First-principles data

Q: What does hybrid DFT (HSE06) give for a film with its surfaces parallel to the (110) planes of Sr4Mg3Ag (film thickness ~11 Å, plane indexed on the ordered lattice)?
A: The WF is 2.75 eV.

Task: estimate the DFT-PBEsol result for a film with its surfaces parallel to the (001) planes of TaMoB (thickness ≈ 8 Å, indices referred to the ordered cell, W substituted for the outermost Mo).
Answer: average DOS within approximately ±0.2 eV of the Fermi level 0.713 states/eV per atom

Q: What does PBEsol+DMFT give for Pd3RhNi4As2P2 (I4mm)?
A: The largest persistent d-electron local moment in the paramagnet is 0.073 μB, the maximum equal-time d-shell moment is 1.198 μB and the effective mass enhancement is 1.153.

Q: What does r²SCAN+rVV10 give for a (1 1 0)-oriented surface of cubic LiNi2Si (Fm-3m, no. 225) (t_film = 3.9 Å)?
A: The average DOS within approximately ±0.2 eV of the Fermi level is 0.311 states/eV per atom.

Q: What does r²SCAN+rVV10 give for a neutral nickel antisite on the zirconium site in orthorhombic ZrNiInSe3 (Cmcm, no. 63) (36 atoms per supercell)?
A: The average DOS within approximately ±0.4 eV of the Fermi level is 0.583 states/eV per atom.

Q: What does rMS-RPBEl give for cubic TiIrCuAl (F-43m, no. 216) (remark: doubtful: it includes the strain energy of another functional's geometry)?
A: The formation energy is -0.69 eV per atom.

Q: What does vdW-DF2 give for a (0 0 1)-oriented surface of monoclinic MnFe2Pt8 (C2/m, no. 12) (t_film = 11.8 Å)?
A: The total magnetic moment per atom is 1.11 μB per atom.

Q: What does DFT (LDA) give for a sheet of Th2S2SeH2 (R-3m) (3 layers)?
A: The m_h* (harmonic average over directions) is 0.946 m_0.